Calculated properties

Formula	Space group	System	Functional	Remark	Result
the reaction WOF4(g) + 5/3 Si3H8(g) → WSi2(s) + 2 SiF2(g) + SiO(g) + 20/3 H2(g)	-	-	ωB97M(2) with measured sublimation enthalpies and rev-vdW-DF2's formation energy of the solid	the same calculation in ωB97M-V missed its lab check	enthalpy change of the reaction at 298 K -1.02 eV
Rh	Fm3̄m	bound vacancy–iodine pair	r2SCAN+rVV10 on rescaled r2SCAN geometries	not checked against measurements; the small cell strains the interstitial, raising its energy	log₁₀(N_vac/N_host) for a trapped I fraction of 0.5 at T = 100 °C -111.0; log₁₀(N_vac/N_host) for a trapped I fraction of 0.5 at T = 400 °C -61.4; log₁₀(N_vac/N_host) for a trapped I fraction of 0.5 at T = 800 °C -38.4
intermetallic Ni₂Al₃	P3̄m1	V_Al, 2d Wyckoff site of Al	r2SCAN + dilute-defect thermodynamics	not checked against measurements	low-temperature effective formation energy at exact stoichiometry 3.00 eV
short-circuited SrRuO₃/BaTiO₃/SrRuO₃ (001) capacitor with a tetragonal P4mm film and RuO₂-terminated electrodes	-	single-domain BaO-terminated slab, 17 cation layers thick, cubic perovskite SrRuO₃ constrained to the slab's in-plane lattice, abrupt contacts	r2SCAN+rVV10	not checked against measurements; sensitive to spin	displacement field D in the middle of the film 20.0 μC cm⁻²
otherwise clean silicon (001)-(2×1) surface whose top atomic layer is germanium	-	reaction Cl* + H* → HCl(g) (recombinative desorption) at neighbouring atoms of two dimers in one row (Ge-Cl and Ge-H), lateral cell area of 2.36 nm²	transition-state theory on rev-vdW-DF2//r2SCAN+rVV10	r2SCAN+rVV10 missed its lab check on barriers; the products lie above the transition state	log10 of the rate constant in s⁻¹ at 400 °C 4.8; log10 of the rate constant in s⁻¹ at 600 °C 6.7; log10 of the rate constant in s⁻¹ at 800 °C 7.8; log10 of the rate constant in s⁻¹ at 1000 °C 8.6
amorphous InGaZnO₄ with a low mass density of 5.53 g cm⁻³	-	Ga atom (neighbours O at 1.84, 1.84 and 1.86 Å; H at 1.63 Å; nearest metal In at 3.04 Å; 1.63 Å from the defect) at an O vacancy holding two H (charge 0; as two H on metals; the missing O was bonded to 2 In, 1 Ga and 1 Zn; nearest metals Ga at 1.7 Å, Zn at 2.1 Å, In at 2.5 Å, In at 2.8 Å and Ga at 2.9 Å)	r²SCAN	such values missed their lab check; a learned potential made the glass	⁷¹Ga QCC (C_Q) -12.7 MHz; ηQ 0.32
zinc-blende GaP	F-43m	vacancy of Ga next to a vacancy of P, charge +2, spin 1, about Cs symmetry, nucleus: P with 4 Ga at 2.36 to 2.37 Å, 3.89 Å from the atom with the most spin, mean of 2 alike	r2SCAN on HSE06 geometries	-	N↑ − N↓ in the atom's Voronoi cell 0.041 electrons
Ir₂Si (iridium silicide)	Pnma	r²SCAN geometry, b < a < c setting	r2SCAN+SOC	-	average carrier speed at the Fermi level 3.14 ×10⁵ m/s